Computed values

GeSiS4 [I-4] by PBEsol+D3(BJ) (remark: doubtful: it relaxed to a cell whose proportions differ from the given one's by over 8%) → average volume per atom 21 Å^3/atom
cubic TiNH [F4̄3m, no. 216] by PBEsol (remark: without LO-TO splitting) → top zone-centre optical mode 1098 cm^-1
monoclinic intermetallic AuPb [P2₁/m, no. 11] by r2SCAN → mean density of states in a window of roughly ±0.2 eV centred on EF 0.414 states/eV per atom
trigonal ZrSn₂O₆ (zirconium tin oxide) [P3̄1m, no. 162] by vdW-DF3-opt1 → c33 221.5 GPa, c44 126.8 GPa, polycrystalline Poisson's ratio ν (Hill average) 0.288, vL (polycrystal) 7.055 km/s, speed of sound (shear waves, polycrystal) 3.851 km/s, Debye temperature ΘD from the average sound velocity 554.1 K
rhombohedral Al₇As₂Sb₅ [R3m, no. 160] by BEEF-vdW → me* 0.12 m_e
tetragonal intermetallic Ni₃Sn [I4/mmm, no. 139] by r2SCAN → mean density of states in a window of roughly ±0.2 eV centred on EF 0.614 states/eV per atom, Fermi velocity averaged over the Fermi surface 4.133 10⁵ m/s
monoclinic Mg₂ZnO₃ (magnesium zinc oxide) [Cc, no. 9], under biaxial strain of +1.2% in the (001) plane by PBEsol → strain-induced change in total energy 2.597 meV per atom, avg. in-plane stress (+ = tension) 2.889 GPa
zinc-blende Si₀.₅Ge₀.₅ [F4̄3m, no. 216] by PBEsol on HSE06 bands+SOC → 300 K electron mobility averaged over x, y and z 935.7 cm²/Vs, μp at 300 K (isotropic average) 1419 cm²/Vs
tetragonal intermetallic ZrVW₂ [P4/mmm, no. 123], with the lattice vectors of NbVW₂ by HSE06 → mean density of states in a window of roughly ±0.2 eV centred on EF 0.964 states/eV per atom, Fermi velocity averaged over the Fermi surface 5.374 10⁵ m/s
monoclinic intermetallic TaWCu₂ [Pm, no. 6] by HSE06 → calculated band gap 0.0 eV
orthorhombic Na₃HF₂ [Immm, no. 71] by LDA → calculated smallest direct gap 5.296 eV
LiSc2BiO6 [R3] by WC → heat of formation -2.4 eV/atom